DFT results

DFT-r2SCAN run on InHfTaO₆ (space group P3̄1c), temperature: 600 K finished: lattice contribution to the thermal conductivity parallel to a = 4.2 W/m·K, lattice thermal conductivity κl in the b direction = 4.2 W/m·K, κL,c = 3.3 W/m·K
DFT-r2SCAN run on Mg₂RhIrO₆ (space group R3), temperature: 600 K finished: lattice contribution to the thermal conductivity parallel to a = 4.8 W/m·K, lattice thermal conductivity κl in the b direction = 4.8 W/m·K, κL,c = 5.7 W/m·K
r2SCAN+rVV10 run on mackinawite (FeS) (space group P4/nmm), at 600 K finished: κph = 3.9 W/m·K, κ_lat without phonon-isotope scattering = 4.0 W/m·K, κph with boundary scattering for 100 nm grains = 3.0 W/m·K, lattice contribution to the thermal diffusivity = 1.8 mm²/s, CV = 2.19 MJ/(m³ K), Cv-weighted anharmonic phonon linewidth as % of frequency = 3.1
r2SCAN+U run on MoPO₄ (space group Cmcm), temperature: 300 K finished: lattice contribution to the thermal conductivity parallel to a = 32 W/m·K, lattice thermal conductivity κl in the b direction = 20 W/m·K, κL,c = 25 W/m·K
r2SCAN+rVV10 run on SrCaMgSbAs (space group Cmc21), at 600 K finished: κph = 1.4 W/m·K, κ_lat without phonon-isotope scattering = 1.4 W/m·K, κph with boundary scattering for 100 nm grains = 1.1 W/m·K, lattice contribution to the thermal diffusivity = 1.0 mm²/s, CV = 1.40 MJ/(m³ K), Cv-weighted anharmonic phonon linewidth as % of frequency = 2.9
r2SCAN+rVV10 run on Mo2Se3S (space group P-6m2), at 300 K finished: κph = 41 W/m·K, κ_lat without phonon-isotope scattering = 46 W/m·K, κph with boundary scattering for 100 nm grains = 17 W/m·K, lattice contribution to the thermal diffusivity = 22 mm²/s, CV = 1.86 MJ/(m³ K), Cv-weighted anharmonic phonon linewidth as % of frequency = 0.27
r2SCAN+rVV10 run on BaMg₅Sb₄ (space group P3̄m1), temperature: 300 K finished: κph = 1.3 W/m·K, κ_lat without phonon-isotope scattering = 1.3 W/m·K, κph with boundary scattering for 100 nm grains = 1.0 W/m·K, lattice contribution to the thermal diffusivity = 0.93 mm²/s, CV = 1.36 MJ/(m³ K), Cv-weighted anharmonic phonon linewidth as % of frequency = 4.7
r2SCAN+U run on Ca2MoO4 (space group Pbca), at 600 K finished: lattice contribution to the thermal conductivity parallel to a = 3.4 W/m·K, lattice thermal conductivity κl in the b direction = 3.2 W/m·K, κL,c = 2.9 W/m·K